First-principles data

With r2SCAN+U, we obtain for monoclinic TiEuPrO4 [P21, monoclinic] an average volume per atom of 14 Å³/atom.